formula, space group, theory, result
ScTaSi2O8, I-4m2, DFT (r2SCAN), hole self-trapping energy 0.37 eV; depth of the self-trapped hole's level 1.30 eV
Y3Ge5, P-62c, DFT (r2SCAN), volume 21.5 Å³/atom
NiCu6Zn8, P-3m1, DFT (r2SCAN), bulk modulus 136 GPa
Cu2CdGeSe2S2, C2, DFT (r2SCAN), formation energy -0.47 eV/atom